Calculated properties

At the PBEsol level, rhombohedral AlGaMgO4 (R3m, #160) shows a formation energy of -2.5 eV/atom.
According to PBEsol, trigonal RbCuInF6 (P312, #149) has a formation energy of -2.2 eV/atom.
At the rSCAN level, Ni2Cu2InBi (P-6m2) (remark: doubtful: it includes the strain energy of another functional's geometry) shows a formation energy of 0.1 eV/atom.
According to PBEsol, cubic BaBiO3 (Fm-3m, #225) has a formation energy of -1.9 eV/atom.
According to optB88-vdW, orthorhombic FeGe2SeTe2 (Immm, #71) (remark: not the ground state; doubtful: it includes the strain energy of another functional's geometry) has a formation energy of 0.1 eV/atom.
At the SevenNet-l3i5 (machine-learned potential) level, hexagonal CoPtSi (P63/mmc, #194) shows a formation energy of -0.5 eV/atom.
At the SevenNet-l3i5 (machine-learned potential) level, tetragonal Ba2Mg2Sb2O (I4/mmm, #139) shows a formation energy of -1.3 eV/atom.
At the OFR2 level, orthorhombic Mo5Co (Cmmm, #65) (remark: doubtful: it includes the strain energy of another functional's geometry) shows a formation energy of 0.1 eV/atom.
According to LDA, orthorhombic ZrNb2WSe8 (Pmm2, #25) (remark: doubtful: it includes the strain energy of another functional's geometry) has a formation energy of -0.8 eV/atom.
According to r2SCAN, tetragonal MgLi2SnS4 (P-42m, #111) has a formation energy of -1.2 eV/atom.
According to r2SCAN, orthorhombic NbWPtCu (Pmm2, #25) has a formation energy of -0.1 eV/atom.
According to HSE06, orthorhombic Au2GeS3 (Imm2, #44) (remark: doubtful: it includes the strain energy of another functional's geometry) has a formation energy of 0.0 eV/atom.